Within DD-r2SCAN, a defect pair of H at an interstitial site and a substitutional Cl impurity at the C site (H$_\text{i}$–Cl$_\text{C}$) in 4H-SiC (ground-state structure at each charge state q) (remark: not checked against measurements) is found to have a lowest of the three principal elastic dipole components, charge +2, Fermi level pinned to the VBM (positive = lattice dilation) of 13.1 eV, an intermediate principal double-force moment of the defect (elastic dipole, positive = expansive), charge +2, Fermi level at the top of the valence band of 21.6 eV and a largest elastic dipole eigenvalue at charge +2, Fermi energy at the valence-band maximum (positive if the lattice expands) of 22.9 eV.
Within HSE06, interstitial H in HfO2 in Pca21 (in its lowest form at each charge) (remark: not checked against measurements) is found to have a lowest of the three principal elastic dipole components, charge -1, Fermi level pinned to the VBM (positive = lattice dilation) of -1.1 eV, an intermediate principal double-force moment of the defect (elastic dipole, positive = expansive), charge -1, Fermi level at the top of the valence band of 6.5 eV and a largest elastic dipole eigenvalue at charge -1, Fermi energy at the valence-band maximum (positive if the lattice expands) of 8.7 eV.